Simulation summary

Ca2SiGeO6 [R-3m, rhombohedral] ((2+2) SL) was studied in r²SCAN, where its directionally averaged hole effective mass (harmonic mean) equals 0.921 mₑ. Within r²SCAN, BeCu2SiSe2S2 [Pm, monoclinic] ((2+2) SL) (remark: doubtful: the cells may differ in a second way, such as a distortion that only some of them made, so their differences needn't come from the stated change) is found to have a mean Se–neighbor distance (4 nearest neighbors) of 2.347 angstrom and a mean S–neighbor distance (4 nearest neighbors) of 2.222 angstrom.